Computed values

We ran r²SCAN on the (001) face of WCoP in Pnma (13.4 Å film) (remark: doubtful: the average over energy may be far from the value at the Fermi level itself, and can even change the other way) and found that its density of states within about 0.2 eV of the Fermi level is 0.623 states/eV per atom.

We ran PBE on a (110) film of NbC (niobium monocarbide) (about 13 Å thick, with W for the outermost Nb) and found that its density of states within about 0.2 eV of the Fermi level is 0.382 states/eV per atom.

We ran HSE03 on a sheet of InGaSSe in R3m (1 layer) and found that its ionization energy is 6.26 eV.

We ran HSE06@PBE on Li$_{2}$ZnGeO$_{4}$ (lithium zinc germanate) in C2/m and found that its calculated smallest direct gap is 4.806 eV.